Calculated properties

LAK on r²SCAN geometries run on Ga2O3 (amorphous), H atom (neighbours Ga at 1.60 Å (which has 3 O), Ga at 1.74 Å (4 O); nearest O at 2.27 and 2.65 Å) at an O vacancy holding two H (charge +2; as one H on metal and a hydroxyl; the missing O was bonded to 3 Ga; nearest metals Ga at 1.8 Å, Ga at 1.9 Å, Ga at 2.3 Å, Ga at 3.0 Å and Ga at 3.7 Å) (remark: such values missed their lab check, which had only other elements; a learned potential made the glass) finished: quadrupole coupling C_Q of ²H = 0.101 MHz, field-gradient asymmetry η = 0.24
HSE06-D3(BJ)//r²SCAN+rVV10 run on BaF2(111), reaction Ba* + 2 F* + 2 HI(g) → Ba vacancy + BaI2(g) + 2 HF(g) at a top Ba atom (originally bonded to 7 F), 1.48 nm² cell (remark: r2SCAN+rVV10 missed its lab check on which materials etch) finished: overall reaction energy per atom removed = 4.96 eV
PBEsol on HSE06 geometries run on monoclinic HfO2 in P2_1/c, Cu_i-Zr_Hf pair, charge +2, spin 1/2, about C1 symmetry, nucleus: Zr with 7 O at 2.04 to 2.26 Å, part of the defect, 3.8 Å from the atom with the most spin finished: net spin on the atom (in its Voronoi cell) = 0.003 electrons
ωB97M-V//ωB97X-D3(BJ) run on gas-phase ligand exchange Co(EtCp)2 + AlH3 → CoH(EtCp) + AlH2(EtCp) finished: Eckart tunneling factor at the highest transition state (100 °C, quartet path) = 1, Eckart tunneling factor at the highest transition state (200 °C, quartet path) = 1, Eckart tunneling factor at the highest transition state (300 °C, quartet path) = 1, Eckart tunneling factor at the highest transition state (400 °C, quartet path) = 1
DFT (r2SCAN) run on dangling bond on a silicon atom with two Si and one O nearest neighbors, in the vicinity of the SiO2/Si(001) interface, 1.2 Å into the Si from interface 1, total charge +1, reaction: Si-H + H on an anion → bare Si + H2 (remark: one path at one site in one model; the same calculation in HSE06 missed its lab check) finished: energy of the transition state relative to the neutral dangling bond alone, H2 in the gas and a hole at the valence edge of Si = 0.49 eV, energy of the final state relative to the neutral dangling bond alone, H2 in the gas and a hole at the valence edge of Si = -0.07 eV
DFT (r2SCAN) run on nitrogen dangling bond with two Ga neighbours and one Al neighbour plus an added F atom, near the interface of Si3N4 grown on the polar faces of Al0.25Ga0.75N, 1.1 Å into the Al0.25Ga0.75N from interface 2, the N face, (000-1), of Al0.25Ga0.75N against Si3N4 (remark: one site in one model; a lower structure may be missing; the passivant doesn't stay bonded at the defect; the defect moves or rebonds away from this site; its depth differs with its charge; the same calculation in HSE06 missed its lab check) finished: transition level above valence band of Al0.25Ga0.75N (-1/-2) = 1.69 eV
binary-encounter-Bethe (BEB) theory on G0W0 levels//ωB97X-D3(BJ) run on gaseous SiF3(Me-amd), name: (N,N'-dimethylacetamidinato)trifluorosilane (remark: not checked against measurements) finished: total electron-impact ionization cross section at 70 eV = 19.6 Å², total electron-impact ionization cross section at 100 eV = 19.9 Å², total electron-impact ionization cross section at 200 eV = 16.8 Å², total electron-impact ionization cross section at 500 eV = 10.4 Å², total electron-impact ionization cross section at 1000 eV = 6.41 Å²
PBEsol on r²SCAN geometries run on MoP in P-6m2, Be_i defect (remark: not checked against measurements) finished: solution energy (against bulk Be) = 1.27 eV
r²SCAN on r²SCAN+rVV10 geometries run on AlN(0001), with three F for every four top Al atoms, surface F atom (bonded to Al, and to Zn of the adsorbate; 0.1 Å below the adsorbate-free surface's top heavy atom; one of 3 alike) beside reacted ZnEt2 (split into C2H5Zn (on F) and C2H5 (on Al)), coverage 1.00 per nm² (remark: the slab has an unscreened polarization field; other products may be lower) finished: Bader charge of F (ground state) = -0.85 e, Bader charge of F (with the core hole, counting its charge) = -0.05 e, range of the initial-state F 1s shifts over the like atoms (highest less lowest) = 0.29 eV
RPBE on r²SCAN geometries run on Ta2AlC in P6_3/mmc, vacancy-mediated scandium diffusion, starting from Sc on Al's site and a vacancy of Al, whose lowest pair has Sc moved to Ta's site (remark: not checked against measurements; the host rearranges differently round the pair and the lone vacancy) finished: solute-vacancy binding energy (positive if they attract) = 0.06 eV
LAK on r²SCAN geometries run on a-InGaZnO (In:Ga:Zn = 3:2:1), O atom (bonded to 2 In and 1 Ga at 1.82 to 2.19 Å), defect-free, quenched sample 7 (remark: such values missed their lab check; a learned potential made the glass) finished: quadrupole coupling C_Q of ¹⁷O = 3.50 MHz
r²SCAN+rVV10 run on Si(100)-(2×1), with one H on each dimer atom, etch step (*Si)2(*SiH)Si• + IF5(g) → (*Si)2(*SiH)SiF + IF4(g) (the dangling bond taking F from IF5), 1.18 nm² cell (remark: its k-points omit Γ, so the gap may be too wide) finished: highest occupied level of the slab (before the step, relative to vacuum) = -5.10 eV, lowest unoccupied level of the slab (before the step, relative to vacuum) = -3.97 eV